DFT results

At the r2SCAN+SOC level, In substituting for Al in L12 TiAl3 in Pm-3m (1 in 24) shows a density of states within about 0.4 eV of the Fermi level of 0.521 states/eV per atom.